compound	symmetry	system	method	remark	result
BaAu3Ga	I4mm	-	MACE-MPA-0 (machine-learned potential)	-	wavenumber of the lowest-lying optical phonon at the Brillouin zone centre (negative if imaginary) 20.47 cm^-1
RuIrCo4	C2/m	-	BEEF-vdW	-	net magnetization 1.33 μB/atom
ordered Cd0.25Hg0.25Zn0.5S	Fmm2	-	Stillinger-Weber (force field)	-	atomic volume 22.2 Å^3/atom
CrSCl	Pmmn	+1% biaxial strain in the (001) plane	rev-vdW-DF2	-	theoretical band-gap energy 0.28 eV
ordered Sr0.5Ca0.5LaAgTe3	Pm	-	hybrid DFT (HSE06)	-	theoretical minimum direct energy gap 1.535 eV
Ti3SSe2Te3	P3m1	-	rMS-RPBEl	doubtful: it includes the strain energy of another functional's geometry	heat of formation -0.93 eV atom⁻¹
GaB5N3Sb3	Cm	-	TM	-	theoretical band-gap energy 0.00 eV
C24H16F4I2N2	P-1	-	r²SCAN+D3(BJ)	-	theoretical band-gap energy 3.37 eV
AuAlS2	P42/m	-	WC	doubtful: it relaxed to a cell whose proportions differ from the given one's by over 8%	atomic volume 23.6 Å^3/atom
BiZnPTe	R-3m	-	rev-vdW-DF2	-	directionally averaged hole effective mass (harmonic mean) 0.212 m₀
Sc2TiIn	P4/mmm	-	hybrid DFT (HSE06)	-	bulk elastic modulus 78 GPa
Al2GeS	I-42d	at 4 GPa	hybrid DFT (HSE06)	-	theoretical band-gap energy 1.68 eV
PbWF6	I4/m	-	DFT (PBEsol)	without LO-TO splitting	highest-frequency Γ mode without LO–TO splitting 579 cm^-1
HfPtSnS6	Cm	-	r²SCAN+D3(BJ)	-	atomic volume 21.3 Å^3/atom
KSrSb	P4/nmm	-	hybrid DFT (HSE06)	-	heat of formation -0.85 eV atom⁻¹
NaBiPb2O6	P4mm	-	DFT (PBEsol)	-	electron effective mass 0.29 m₀